Simulation summary

1. 3C-SiC (F-43m) with B on 3.7% of the Si sites (1.8×10²¹ cm⁻³), periodic array of neutral dopants, at the undoped r2SCAN lattice, no spin-orbit coupling: r²SCAN (remark: not checked against measurements) distance of EF below the VB edge 0.197 eV, CBM position above EF 1.886 eV
2. In-doped Si3Ge (P-4m2, 1.5×10²¹ cm⁻³, 4.17% of Si sites substituted), ordered alloy, periodic array of neutral dopants, site beside 2 Si and 2 Ge, at the undoped r2SCAN lattice, site symmetry mm2, no spin-orbit coupling: TASK on r²SCAN geometries (remark: not checked against measurements; another form is close in energy, and other methods may prefer it) E_VBM − EF of the pure host at equal hole concentration with a homogeneous compensating background charge 0.478 eV
3. GaAs (F-43m) with Si on 6.25% of the As sites (1.4×10²¹ cm⁻³), periodic array of neutral dopants, at the undoped r2SCAN lattice, no spin-orbit coupling: HSE06 on r²SCAN geometries (remark: not checked against measurements) Fermi level depth below the valence band maximum (undoped host, rigid-band approximation, same hole concentration) 0.354 eV, DOS at the Fermi level in the rigid-band approximation (undoped host, same hole density) 6.2e+21 per eV per cm³
4. cadmium-doped InAs (F-43m) with a dopant concentration of 5.6×10²⁰ atoms/cm³ (3.12% of the indium replaced), periodically arranged neutral impurities, cell dimensions from r2SCAN+rVV10 for the undoped crystal, no spin-orbit interaction: HSE06 on r²SCAN geometries (remark: not checked against measurements) E_VBM − EF of the pure host at equal hole concentration with a homogeneous compensating background charge 0.193 eV
5. B-doped Si (Fd-3m, 9.2×10²⁰ cm⁻³, 1.85 at.% substitutional B), periodically repeated neutral dopants, lattice constants fixed at the undoped r2SCAN values, no SOC: LAK on r²SCAN geometries (remark: not checked against measurements) E_VBM − EF of the pure host at equal hole concentration with a homogeneous compensating background charge 0.283 eV
6. Si3Ge (P-4m2) with In on 6.25% of the Ge sites (7.5×10²⁰ cm⁻³), ordered alloy, periodic array of neutral dopants, at the undoped r2SCAN lattice, no spin-orbit coupling: HSE06 on r²SCAN geometries (remark: not checked against measurements) E_VBM − EF of the pure host at equal hole concentration with a homogeneous compensating background charge 0.295 eV
7. Ge (Fd-3m) with B on 0.463% of the Ge sites (2.0×10²⁰ cm⁻³), periodic array of neutral dopants, at the undoped r2SCAN lattice, no spin-orbit coupling, conduction band edge taken at L: r²SCAN (remark: not checked against measurements) E_VBM − EF of the pure host at equal hole concentration with a homogeneous compensating background charge 0.153 eV
8. tantalum-doped 2H-WS2 (P63/mmc) at a doping level of 3.7×10²⁰ atoms/cm³ (2% W-site substitution), neutral dopants periodically arranged in the layered bulk, cell fixed to the undoped r2SCAN+rVV10 one, spin-orbit interaction omitted: LAK on r²SCAN+rVV10 geometries (remark: not checked against measurements) E_VBM − EF of the pure host at equal hole concentration with a homogeneous compensating background charge 0.277 eV
9. beryllium-doped InP (F-43m) with a dopant concentration of 7.3×10²⁰ atoms/cm³ (3.7% of the indium replaced), periodically arranged neutral impurities, cell dimensions from r2SCAN+rVV10 for the undoped crystal, no spin-orbit interaction: HSE06 on r²SCAN geometries (remark: not checked against measurements) distance of EF below the VB edge 0.201 eV, CBM position above EF 1.593 eV
10. aluminum-doped SiGe (F-43m) with a dopant concentration of 8.7×10²⁰ atoms/cm³ (3.7% of the germanium replaced), ordered alloy, neutral dopants in a periodic supercell, undoped r2SCAN lattice parameters, without SOC: LAK on r²SCAN geometries (remark: not checked against measurements) distance of EF below the VB edge 0.310 eV, CBM position above EF 1.356 eV
11. GaN (P63mc) with Be on 2.08% of the Ga sites (9.2×10²⁰ cm⁻³), periodic array of neutral dopants, at the undoped r2SCAN lattice, no spin-orbit coupling: HSE06 on r²SCAN geometries (remark: not checked against measurements) Fermi level depth below the valence band maximum (undoped host, rigid-band approximation, same hole concentration) 0.138 eV, DOS at the Fermi level in the rigid-band approximation (undoped host, same hole density) 1e+22 per eV per cm³
12. niobium-doped 2H-WS2 (P63/mmc) at a doping concentration of 2.3×10²¹ cm⁻³ (12.5% of W sites), neutral dopants periodically arranged in the layered bulk, cell fixed to the undoped r2SCAN+rVV10 one, spin-orbit interaction omitted: LAK on r²SCAN+rVV10 geometries (remark: not checked against measurements) E_VBM − EF of the pure host at equal hole concentration with a homogeneous compensating background charge 0.765 eV
13. In-doped Ge (Fd-3m, 3.4×10²⁰ cm⁻³, 0.781 at.% substitutional In), neutral dopants arranged periodically, fixed undoped r2SCAN cell, without spin-orbit interaction, Ec evaluated at L: TASK on r²SCAN geometries (remark: not checked against measurements) distance of EF below the VB edge 0.228 eV, CBM position above EF 0.954 eV
14. Tl-doped Ge (Fd-3m, 3.4×10²⁰ cm⁻³, 0.781 at.% substitutional Tl), neutral dopants arranged periodically, fixed undoped r2SCAN cell, without spin-orbit interaction, Ec evaluated at L: TASK on r²SCAN geometries (remark: not checked against measurements) distance of EF below the VB edge 0.224 eV, CBM position above EF 0.919 eV
15. Si3Ge (P-4m2) doped with indium to 7.5×10²⁰ cm⁻³ (2.08% of the silicon sites), ordered alloy, periodic array of neutral dopants, site beside 2 Si and 2 Ge, at the undoped r2SCAN lattice, site symmetry mm2, no spin-orbit coupling: TASK on r²SCAN geometries (remark: not checked against measurements; another form is close in energy, and other methods may prefer it) Fermi level depth below the valence band maximum (undoped host, rigid-band approximation, same hole concentration) 0.318 eV, DOS at the Fermi level in the rigid-band approximation (undoped host, same hole density) 4e+21 per eV per cm³
16. magnesium-doped GaAs (F-43m) with a dopant concentration of 3.4×10²⁰ atoms/cm³ (1.56% of the gallium replaced), periodically repeated neutral dopants, lattice constants fixed at the undoped r2SCAN values, no SOC: LAK on r²SCAN geometries (remark: not checked against measurements) E_VBM − EF of the pure host at equal hole concentration with a homogeneous compensating background charge 0.141 eV
17. tantalum-doped 2H-MoS2 (P63/mmc) at a doping level of 7.7×10²⁰ atoms/cm³ (4.17% Mo-site substitution), neutral dopants periodically arranged in the layered bulk, cell fixed to the undoped r2SCAN+rVV10 one, spin-orbit interaction omitted: TASK on r²SCAN+rVV10 geometries (remark: not checked against measurements) Fermi level depth below the valence band maximum (undoped host, rigid-band approximation, same hole concentration) 0.400 eV, DOS at the Fermi level in the rigid-band approximation (undoped host, same hole density) 3.2e+21 per eV per cm³
18. heavily carbon-doped InAs (F-43m, 1.1×10²¹ dopant atoms/cm³ on 6.25% of the arsenic sites), periodically arranged neutral impurities, cell dimensions from r2SCAN+rVV10 for the undoped crystal, no spin-orbit interaction: r²SCAN (remark: not checked against measurements) Fermi level depth below the valence band maximum (undoped host, rigid-band approximation, same hole concentration) 0.282 eV, DOS at the Fermi level in the rigid-band approximation (undoped host, same hole density) 6.3e+21 per eV per cm³
19. zinc-doped InAs (F-43m) with a dopant concentration of 2.8×10²⁰ atoms/cm³ (1.56% of the indium replaced), periodically arranged neutral impurities, cell dimensions from r2SCAN+rVV10 for the undoped crystal, no spin-orbit interaction: r²SCAN (remark: not checked against measurements) E_VBM − EF of the pure host at equal hole concentration with a homogeneous compensating background charge 0.115 eV
20. nitrogen-doped 2H-WS2 (P63/mmc) at a doping level of 5.7×10²⁰ atoms/cm³ (1.56% S-site substitution), neutral dopants periodically arranged in the layered bulk, cell fixed to the undoped r2SCAN+rVV10 one, spin-orbit interaction omitted: TASK on r²SCAN+rVV10 geometries (remark: not checked against measurements) E_VBM − EF of the pure host at equal hole concentration with a homogeneous compensating background charge 0.371 eV
21. InP (F-43m) with Si on 6.25% of the P sites (1.2×10²¹ cm⁻³), periodic array of neutral dopants, at the undoped r2SCAN+rVV10 lattice, no spin-orbit coupling: r²SCAN (remark: not checked against measurements) distance of EF below the VB edge 0.227 eV, CBM position above EF 1.240 eV
22. aluminum-doped SiGe (F-43m) with a dopant concentration of 7.3×10²⁰ atoms/cm³ (3.12% of the germanium replaced), ordered alloy, neutral dopants in a periodic supercell, undoped r2SCAN lattice parameters, without SOC: TASK on r²SCAN geometries (remark: not checked against measurements) distance of EF below the VB edge 0.315 eV, CBM position above EF 1.362 eV
23. B-doped Si (Fd-3m, 7.7×10²⁰ cm⁻³, 1.56 at.% substitutional B), periodically repeated neutral dopants, lattice constants fixed at the undoped r2SCAN values, no SOC: r²SCAN (remark: not checked against measurements) E_VBM − EF of the pure host at equal hole concentration with a homogeneous compensating background charge 0.257 eV
24. arsenic-doped 2H-MoSe2 (P63/mmc) at a doping level of 6.7×10²⁰ atoms/cm³ (2.08% Se-site substitution), neutral dopants periodically arranged in the layered bulk, cell fixed to the undoped r2SCAN+rVV10 one, spin-orbit interaction omitted: HSE06 on r²SCAN+rVV10 geometries (remark: not checked against measurements; the sampled k-points may miss some valleys) E_VBM − EF of the pure host at equal hole concentration with a homogeneous compensating background charge 0.320 eV